First-principles data

| crystal | system | method | remark | result |
|---|---|---|---|---|
| dissociative electron attachment to gas-phase Ir(SiH3)(CO)3 producing Ir(SiH3)(CO)2⁻ and CO | - | ωB97M-V//ωB97X-D3(BJ) | not checked against measurements | thermodynamic threshold energy at 0 K -0.10 eV |
| adsorbed SiBrCl3 on the silicon-terminated (210) surface of HfSi (indexed with b < c < a) | - | optB88-vdW//rev-vdW-DF2 | the same calculation in rev-vdW-DF2 missed its lab check on binding energies | Gibbs adsorption energy within the harmonic approximation at 200 °C and 10 Pa 0.42 eV; Gibbs adsorption energy within the harmonic approximation at 300 °C and 10 Pa 0.67 eV; Gibbs adsorption energy within the harmonic approximation at 400 °C and 10 Pa 0.92 eV |
| CH3OH on Co/Si-terminated CoSi(100) | - | r²SCAN+rVV10//rev-vdW-DF2 | the same calculation in rev-vdW-DF2 missed its lab check; the slab's lower magnetic state isn't used | adsorbate binding energy (negative = attractive) -0.99 eV; formation energy w.r.t. CH4(g) + H2O(g) + H2(g) 0.28 eV |
| Cu(111) (clean surface) | NH3 adsorbed on a full inhibitor layer of aniline (bound by aniline → C6H6N* + ½ H2; 5.4 per nm²), 1.48 nm² supercell | r²SCAN+rVV10 | this method missed its lab check on layers' densities and losses; the reference surface relaxed to a lower form | molecular E_ads, negative for exothermic adsorption -0.27 eV |
| W(110) with 0.9 F per nm² on its terrace | etch step *WF4 + *F → WF5(g) (the W is an adatom, and takes F from the terrace), 1.13 nm² cell | RPBE//r²SCAN+rVV10 | not checked against measurements; a higher saddle may lie on the way; the open-shell product is less sure | maximum energy climb along the path through desorption, from any state to a later one 2.95 eV |
| a-InGaZnO (In:Ga:Zn = 2:2:1) | Ga atom (bonded to 5 O at 1.90 to 1.97 Å), no defects, quench #3 | LAK on r²SCAN geometries | such values missed their lab check; a learned potential made the glass | C_Q(⁷¹Ga) 13.7 MHz |
| SiH3SiHSiH3 adsorbed on Si-terminated NiSi2(111) | - | rev-vdW-DF2 | this method missed its lab check | ΔE_form (ref. SiH4(g) and H2(g)) -0.85 eV |
| gas-phase dissociative ionization e⁻ + InMe(NEt2) → InMe⁺ + NEt2 + 2 e⁻ | - | ωB97M-V//ωB97X-D3(BJ) | not checked against measurements | thermodynamic threshold energy at 0 K 8.42 eV |
| wurtzite-structure ZnO with 25% of its cation sites occupied by Mg | zero external stress, random alloy modelled by one Zn36Mg12O48 SQS, no domain walls | PBEsol | not checked against measurements | stiffness coefficient C11 198 GPa; stiffness coefficient C12 117 GPa; stiffness coefficient C13 104 GPa; stiffness coefficient C33 197 GPa; stiffness coefficient C44 39 GPa |
| a-InGaZnO (In:Ga:Zn = 1:4:1) | O atom (bonded to 2 Ga and 1 Zn; 2.85 Å from the defect) at an O vacancy holding two H (charge 0; as two H on metals; the missing O was bonded to 3 Ga; nearest metals Ga at 1.8 Å, Ga at 2.0 Å, Ga at 2.4 Å, Ga at 2.8 Å and Zn at 3.2 Å) | r2SCAN | not checked against measurements; a learned potential made the glass; with the core hole its sign may differ | initial-state O 1s core-level binding energy shift relative to the O average in the defect-free film -0.08 eV; ΔE_B(O 1s, initial state) with respect to the same site in the defect-free cell -0.06 eV |
| single gas-phase pair of neutral O and Cd atoms | energies in the center-of-mass system, classical scattering by the repulsive branch of the lowest state identified | scalar-relativistic PBE0 | not checked against measurements | cross section for momentum transfer at an energy of 100 eV 2.86 Å²; cross section for momentum transfer at an energy of 300 eV 1.69 Å²; cross section for momentum transfer at an energy of 1000 eV 0.856 Å²; cross section for momentum transfer at an energy of 3000 eV 0.391 Å² |
| bare Ru(0001) | HfCl4 adsorbed on a full inhibitor layer of butylamine (bound by BuNH2 → C4H10N* + ½ H2; 2.5 per nm²), less one molecule per cell,, 1.57 nm² cell | rev-vdW-DF2//r²SCAN+rVV10 | not checked against measurements | molecular E_ads, negative for exothermic adsorption -2.54 eV |
| gas-phase abstraction from AlH(CH3)2 by CH3 to form AlH(CH2)(CH3) and CH4 | - | transition-state theory with Eckart tunneling on PBE0-D3(BJ)//ωB97X-D3(BJ) | - | common logarithm of the high-pressure limiting rate coefficient in cm³ molecule⁻¹ s⁻¹ at 100 °C -16.6; common logarithm of the high-pressure limiting rate coefficient in cm³ molecule⁻¹ s⁻¹ at 200 °C -15.9; common logarithm of the high-pressure limiting rate coefficient in cm³ molecule⁻¹ s⁻¹ at 300 °C -15.4; common logarithm of the high-pressure limiting rate coefficient in cm³ molecule⁻¹ s⁻¹ at 400 °C -15.0 |
| Br/Ge(100)-(2×1) with Br-Ge-Ge-Br dimers | etch step (*Ge)2GeBr2 + HF(g) → (*Ge)GeBr2F + *GeH (HF breaking the Ge-Ge back bond; once the site has reacted with 1 Br2), 1.28 nm² surface cell | rev-vdW-DF2//r²SCAN+rVV10 | r2SCAN+rVV10 missed its lab check on barriers; a barrierless path may exist; a higher saddle may lie on the way; a ligand bridges two atoms, which the equation doesn't show; includes the strain of a crowded layer; other bonds change too; the saddle covers only a later part of the step; the saddle covers only part of the step | E_a,rev 0.45 eV |
| amorphous SiO2 with 4.1 OH per nm² | O atom (in a molecule with no bond to the surface; bonded to C; one of 2 alike) of intact adsorbed CoCp(CO)2, coverage 0.69 per nm² | r²SCAN+rVV10 | one small patch, and a learned potential made the glass; the surface is metastable, as it has a lower form | bond distance R(O–C) 1.15 Å; z coordinate relative to the highest non-hydrogen atom of the slab without adsorbate 1.7 Å |
| Ruddlesden-Popper Ca2SnO4 | stress-free, space group Pbca, the ideal Ruddlesden-Popper cell's axes a ≤ b | r²SCAN+rVV10 | not checked against measurements | mean interoctahedral B–X–B bond angle 146.9 deg; largest deviation of α, β or γ from 90° 1.7 deg |
| splitting of surface-bound SiI3N(CH3)2 into surface-bound N(CH3)2 and SiI3 on the Si-terminated (210) face of TiSi (b shortest, a longest) | - | rev-vdW-DF2 | this method missed its lab check; only an estimate, as no saddle converged; further bonds break past the saddle | transition-state energy relative to the adsorbed reactant 0.63 eV; E_TS relative to the gas-phase reactant -0.74 eV |
| amorphous InGaO_x (In/Ga = 2/1) | In atom (bonded to 6 O; 3.28 Å from the defect) at interstitial H (charge -1; as H on metal; nearest metals Ga at 1.5 Å, Ga at 2.6 Å, Ga at 2.9 Å, In at 2.9 Å and In at 3.3 Å) | r2SCAN | such values missed their lab check, which had only other elements; a learned potential made the glass; usually not the lowest form at this charge; includes a lasting rearrangement of the glass | ¹¹⁵In NQCC (C_Q) 116 MHz; asymmetry η_Q of the quadrupole coupling tensor 0.61 |
| clean Ge(001)-2×1 | reaction BH3(g) → BH2* + H* (dissociative adsorption; BH2 goes to the B atom and H to the Ge atom) at the two atoms of one dimer (bare Ge and bare B), 2.56 nm² cell | r²SCAN+rVV10 | the saddle covers only a later part of the step | R(B-B) in the transition-state geometry, new bond 1.70 Å; d(H–Ge) at the TS (bond formed) 1.61 Å; d(B–H) at the TS (bond cleaved) 1.70 Å; lower bound on the imaginary frequency of the transition state 262 1/cm |
| the gas-phase dissociative ionization e⁻ + Ga(SiH3)3 → Ga(SiH3)2⁺ + SiH3 + 2 e⁻ | - | B2GP-PLYP-D3(BJ)//ωB97X-D3(BJ) | not checked against measurements | thermodynamic threshold energy at 0 K 8.95 eV |
| single gas-phase pair of neutral As and Ba atoms | lowest-energy electronic state found | scalar-relativistic r²SCAN | - | energy of the highest occupied orbital at an internuclear distance of 0.3 Å -3.21 eV; energy of the highest occupied orbital at an internuclear distance of 0.35 Å -2.16 eV; energy of the highest occupied orbital at an internuclear distance of 0.4 Å -3.93 eV; energy of the highest occupied orbital at an internuclear distance of 0.45 Å -3.36 eV; energy of the highest occupied orbital at an internuclear distance of 0.5 Å -3.25 eV; energy of the highest occupied orbital at an internuclear distance of 0.6 Å -4.02 eV |
| gaseous Nb(SH)3 | name: tris(sulfanyl)niobium | ωB97M-V//ωB97X-D3(BJ) | the neutral has a lower form | spin multiplicity of the lowest electronic state 3 |
| star-C4 adsorbed on Mo(110) | star-C4: three bare carbon atoms around a fourth | RPBE//rev-vdW-DF2 | the same calculation in rev-vdW-DF2 missed its lab check | ΔE_form (ref. CH4(g) and H2(g)) 6.90 eV |
| perovskite-type SrTiO3 in which barium replaces 5 of the strontium atoms in 8 formula units | one quasi-random cell, stress-free, space group Cm, pseudocubic axes a ≤ b ≤ c, single domain at 0 K and fixed strain | r²SCAN+rVV10 with PBEsol's Born charges and ε∞ | this method missed its lab check; functionals disagree over twofold along one direction; the cell is polar, so this may be a frozen ferroelectric's response; omits the quantum motion that keeps real SrTiO3 non-polar | average static permittivity ⟨ε_s⟩ 84.2; zero-frequency relative permittivity along a 82.9; static ε_r along b 84.8; static permittivity ε_c 84.8 |